Calculated properties

zinc-blende AlAs [F-43m], Te on As's site next to a vacancy of Al, in its lowest form at each charge | r2SCAN meta-GGA (remark: not checked against measurements) | min eig(Pij), elastic dipole tensor, q = -1, EF − E_VBM = 0 (positive for expansion): -3.5 eV | intermediate principal value of the elastic dipole tensor (positive = expansive) for charge state -1, Fermi level at the VBM: 0.8 eV | elastic dipole tensor, max. principal value (q = -1, EF at VBM, > 0 for expansion): 2.3 eV
W substituting for Si near the interface of SiO2 on Si3N4, z = 1.2 Å into a-SiO2 (z = 0 at interface 2), bonding neighbors: 1 N, 3 O | r2SCAN meta-GGA (remark: one site in one model; the same calculation in HSE06 missed its lab check) | spacing of the (q/q−1) and (q+1/q) charge transition levels, U_eff = ε(q/q−1) − ε(q+1/q), at q = +1: 2.30 eV
(Ca, Zr) co-doped layered hexagonal GaN with 8.33% Ca and 8.33% Zr on the cation sites, layers held flat, epitaxially strained to the (0001) plane of the wurtzite phase at -2% biaxial strain, single Ga40Ca4Zr4N48 SQS | HSE06 on r²SCAN+rVV10 geometries (remark: not checked against measurements) | energy relative to the wurtzite film: 523.5 meV per formula unit
gas-phase reaction Mg(hmds)2 → Mg(hmds) + hmds, hmds: bis(trimethylsilyl)amido | a collision-limit estimate on ωB97M(2)//PBE0-D3(BJ) (remark: not checked against measurements) | upper limit of log10 k∞ (k∞ in s⁻¹) at 200 °C: -24.7 | upper limit of log10 k∞ (k∞ in s⁻¹) at 300 °C: -16.8 | upper limit of log10 k∞ (k∞ in s⁻¹) at 400 °C: -11.2